Within r2SCAN+U, monoclinic MnCuAg2O4 (P2/m) (at 600 K) is found to have a κ-weighted median phonon group velocity for transport along the least conductive direction of 1.7 km s⁻¹ and a median relaxation time τ of the heat carriers in the most thermally resistive direction of 3.2 ps.